Cu9Ag2Ca (space group C2/m, No. 12), neutral O_i, simulation box of 36 atoms by DFT (r2SCAN) -> largest displacement magnitude among host-lattice atoms 0.273 Å
CdCu4Yb (space group F-43m, No. 216), neutral H_i, simulation box of 24 atoms by DFT (r2SCAN) -> largest displacement magnitude among host-lattice atoms 0.196 Å
CrWNb2C2 (space group P4mm, No. 99), neutral V_Cr, simulation box of 24 atoms by DFT (r2SCAN) -> largest displacement magnitude among host-lattice atoms 0.109 Å
Sc2Te3 (space group Immm), neutral F interstitial, 45-atom cell by DFT (PBEsol) -> largest displacement magnitude among host-lattice atoms 0.931 Å
Nb5Ge (space group Cmmm, No. 65), neutral V_Nb (site 1 of 3), simulation box of 24 atoms by DFT (r2SCAN) -> largest displacement magnitude among host-lattice atoms 0.097 Å
NbGaF6 (space group P312), neutral O interstitial, 24-atom cell by DFT (PBEsol) -> largest displacement magnitude among host-lattice atoms 2.803 Å
AlGa2InAs4 (space group C2/m, No. 12), neutral Cu_i, simulation box of 32 atoms by DFT (r2SCAN) -> largest displacement magnitude among host-lattice atoms 0.351 Å
SnCrO2 (space group P6_3/mmc, No. 194), neutral Cr_i, simulation box of 32 atoms by DFT (r2SCAN) -> largest displacement magnitude among host-lattice atoms 0.375 Å
Na6OTe2 (space group P-3m1, No. 164), neutral O_i, simulation box of 27 atoms by DFT (r2SCAN) -> largest displacement magnitude among host-lattice atoms 0.369 Å
Ta3Si2 (space group P4/mbm, No. 127), neutral H_i, simulation box of 30 atoms by DFT (r2SCAN) -> largest displacement magnitude among host-lattice atoms 0.044 Å
NbCsP2O8 (space group C2/m, No. 12), neutral H_i, simulation box of 36 atoms by DFT (PBEsol) -> largest displacement magnitude among host-lattice atoms 0.331 Å
InLiP2O7 (space group P2_1, No. 4), neutral Li_i, simulation box of 44 atoms by hybrid DFT (HSE06) -> largest displacement magnitude among host-lattice atoms 0.613 Å
BiSn2In9 (space group P4/mmm, No. 123), neutral C_i, simulation box of 24 atoms by DFT (r2SCAN) (remark: doubtful: the cells may differ in a second way, such as a distortion that only some of them made, so their differences needn't come from the stated change) -> largest displacement magnitude among host-lattice atoms 0.712 Å
GaRu4Nb3 (space group R-3m, No. 166), neutral Nb_Ga, simulation box of 32 atoms by DFT (r2SCAN) -> largest displacement magnitude among host-lattice atoms 0.113 Å
Al6Ni5Pt (space group Pmmm, No. 47), neutral Pt_Al (next to 6 Al and 8 Ni), simulation box of 24 atoms by DFT (r2SCAN) -> largest displacement magnitude among host-lattice atoms 0.158 Å
Ni2CoMo (space group I4/mmm, No. 139), neutral H_i, simulation box of 36 atoms by DFT (r2SCAN) -> largest displacement magnitude among host-lattice atoms 0.048 Å
SnLaMg (space group P4/nmm, No. 129), neutral C_i, simulation box of 24 atoms by DFT (r2SCAN) -> largest displacement magnitude among host-lattice atoms 0.253 Å
In2Pd (space group I4/mcm, No. 140), neutral Pd_i, simulation box of 24 atoms by DFT (r2SCAN) -> largest displacement magnitude among host-lattice atoms 0.729 Å
LaKGeSe4 (space group P2_1, No. 4), neutral K_i, simulation box of 28 atoms by DFT (r2SCAN) -> largest displacement magnitude among host-lattice atoms 0.819 Å
BeRbCl3 (space group C2/m, No. 12), neutral H_i, simulation box of 30 atoms by hybrid DFT (HSE06) -> largest displacement magnitude among host-lattice atoms 0.491 Å
CrCaNaH6 (space group F-43m, No. 216), neutral V_Cr, simulation box of 36 atoms by DFT (PBEsol) -> largest displacement magnitude among host-lattice atoms 2.159 Å
FeNaCs2Br6 (space group I4/mmm, No. 139), neutral He_i, simulation box of 30 atoms by DFT (PBEsol) (remark: not the ground state) -> largest displacement magnitude among host-lattice atoms 0.165 Å
CdSn2S3 (space group Imm2), neutral Cd interstitial, 30-atom cell by r²SCAN+rVV10 -> largest displacement magnitude among host-lattice atoms 1.665 Å
LaAl2Si2 (space group P-3m1), neutral N interstitial, 45-atom cell by DFT (r2SCAN) -> largest displacement magnitude among host-lattice atoms 0.292 Å